First-principles data

According to r²SCAN, a neutral Te vacancy (site 1 of 2) in Sc6Ge2PTe3 (C2/m) (36-atom cell) has a density of electronic states g(E) within roughly 0.4 eV on either side of the Fermi level of 0.348 states/eV per atom.
At the r²SCAN level, triclinic Be₂Ge₂PSb₂As (P1, no. 1) shows an avg. distance from Sb to its 4 NNs of 2.542 angstrom.
According to r²SCAN, tetragonal Sc₄CS₃ (100) (I4/mmm, no. 139) (10.1 Å film) has a density of electronic states g(E) within roughly 0.2 eV on either side of the Fermi level of 0.336 states/eV per atom.
At the HSE06 level, monoclinic Ca₂GdO₃ (C2/m, no. 12) shows a density of electronic states g(E) within roughly 0.4 eV on either side of the Fermi level of 0.145 states/eV per atom and a highest spin moment of any atom of 7.068 μB.